First-principles data

Within rVV10, CrCuSi2Te6 (No. 146) is found to have a formation energy from the elements of -0.02 eV per atom.
In2Ga2TiN5 (R3m) was studied in PET-OMat-S (machine-learned potential), where its volume per atom equals 13.6 A^3/atom.
Within GGA-PBEsol, Rb3K3Te2SSe3 (R3) is found to have a polycrystalline P-wave velocity of 2.764 km/s, an isotropic aggregate V_S of 1.487 km/s and a Θ_D (elastic) of 147.7 K.
Within MS0, LiMoOsAl (No. 216) is found to have a volume per atom of 13.6 A^3/atom.
CsLiZnF6 (No. 149) was studied in GGA-PBEsol, where its near-Fermi-level density of states (DOS, window half-width ≈ 0.2 eV) equals 1.167 states/eV per atom.
Within HSE, Rb2KTeH (No. 123) (uniaxially strained by +3% along [100]) is found to have a calculated direct band gap of 3.317 eV.
Within HSE, Zn4S3Se (No. 31) is found to have a calculated direct band gap of 3.266 eV.
ScNbFe4 (No. 216) was studied in r²SCAN, where its minimum optical phonon frequency ω_min at the Γ point (imaginary modes negative) equals 160.4 cm^-1.
La4Ag3Zn (P4/mmm) was studied in r²SCAN, where its near-Fermi-level density of states (DOS, window half-width ≈ 0.2 eV) equals 0.874 states/eV per atom.
2H-AlN ((11-20) in-plane biaxial strain of -0.75%) was studied in HSE, where its calculated energy band gap equals 5.68 eV. In experiments on unstrained AlN (wurtzite, P63mc), the band gap is 6.2 eV (298 K).
HfSn3O8 (No. 115) (uniaxial ε_[001] = -1.5%, ε_⊥ = 0) was studied in r2SCAN+rVV10, where its calculated energy band gap equals 3.00 eV.
Within PET-OMat-S (machine-learned potential), Cd4Te3Se (No. 215) is found to have a volume per atom of 34.7 A^3/atom.